Computed values

At the band alignment (HSE06, as a correction to r²SCAN+rVV10) level, the (01-12) surface of NaAgSc2O4 (P-3m1) (against: InP) shows an electron injection barrier from InP at the most stable face (HSE06) of 2.68 eV, an Ev(InP) − Ev (HSE06, lowest-energy facet) of 0.11 eV and a HSE06 min(CBO, VBO) vs. InP of 0.11 eV.